{"compound": "ZnIn2Se4", "space_group": "P-42m", "method": "r2SCAN+D4", "hole effective mass (harmonic mean over directions) [mₑ]": 0.340}
{"compound": "Ba2MgBi2", "space_group": "Cmc21, #36", "method": "PBEsol", "hole effective mass (harmonic mean over directions) [mₑ]": 0.188, "Voigt–Reuss–Hill shear modulus [GPa]": 15.70, "Young's modulus E in the Hill approximation [GPa]": 39.83, "VRH Poisson's ratio": 0.268, "aggregate compressional wave velocity VP [km s⁻¹]": 2.848}
{"compound": "HfSi2GeO8", "space_group": "Cmm2, #35", "method": "LDA", "hole effective mass (harmonic mean over directions) [mₑ]": 1.657}
{"compound": "half-Heusler TiRhSb", "space_group": "F-43m, #216", "method": "r2SCAN", "hole effective mass (harmonic mean over directions) [mₑ]": 0.644}
{"compound": "CsK2Co3Se6", "space_group": "C2/m", "method": "HLE17", "hole effective mass (harmonic mean over directions) [mₑ]": 0.750}
{"compound": "Mg2Nb2O7", "space_group": "C2/m", "method": "SCAN+rVV10", "hole effective mass (harmonic mean over directions) [mₑ]": 1.521}
{"compound": "Ba2Ga4TeSe7", "space_group": "Pm, #6", "method": "BEEF-vdW", "hole effective mass (harmonic mean over directions) [mₑ]": 0.804, "E_mix (ref. BaGa2Te4 and BaGa2Se4, both Cccm) [meV atom⁻¹]": 6.733}
{"compound": "CuAgHgSnSe4", "space_group": "I-4, #82", "method": "HSE06", "hole effective mass (harmonic mean over directions) [mₑ]": 0.125, "E_mix (ref. Cu2HgSnSe4 and Ag2HgSnSe4, both I-42m) [meV atom⁻¹]": 1.645}
{"compound": "Fr2HfF6", "space_group": "P-3m1, #164", "method": "PBEsol", "remark": "doubtful: two programs disagree under PBEsol", "hole effective mass (harmonic mean over directions) [mₑ]": 4.134}
{"compound": "KNaLiVTe4", "space_group": "I-4, #82", "method": "r2SCAN+D3(BJ)", "hole effective mass (harmonic mean over directions) [mₑ]": 0.773}
{"compound": "LiAgIn2SeS3", "space_group": "P1, #1", "method": "r2SCAN", "hole effective mass (harmonic mean over directions) [mₑ]": 0.524, "largest normal-mode wavenumber at the simulation cell's Brillouin-zone center [1/cm]": 351.1, "E_mix (ref. LiAgIn2S4 and LiAgIn2Se4, both I-4) [meV atom⁻¹]": 2.038}
{"compound": "CaInGaTe2S2", "space_group": "P1, #1", "method": "PBEsol", "remark": "doubtful", "hole effective mass (harmonic mean over directions) [mₑ]": 1.026}